TASK predicts that a Ge vacancy near the heterointerface of Si0.5Ge0.5 coherently grown on Si(001) (3.5 Å into Si0.5Ge0.5 from interface 1, local environment 2 Ge + 2 Si) (remark: one site in one model; a nearby site is lower; a lower state of another sort isn't counted; the same calculation in HSE06 missed its lab check) has an E(0/-1) − E_V, with E_V of Si0.5Ge0.5 of 0.18 eV.